Ba8Pd3Au2 in Cmmm by r²SCAN → unscreened Drude ħω_p 2.27 eV, minimum principal-axis bare plasma energy ħω_p,min 2.14 eV, ħω of the lowest plasmon 8.57 eV, negative of the ratio of the real to the imaginary part of the permittivity at 633 nm 0.26, absorptance averaged over the solar spectrum in the opaque limit 50 %, visible light transmittance of a 10 nm film 55 %